1. 6-layer MoS₂ stacked as AbA BcB CaC AbA CaC BcB (anion sites upper case, cation sites lower case), stacking listed bottom to top, anions in uppercase: rev-vdW-DF2 with spin-orbit coupling (remark: not checked against measurements) share of the conduction band minimum on layer 5 from the bottom 5 %, share of the conduction band minimum on layer 6 from the bottom 2 %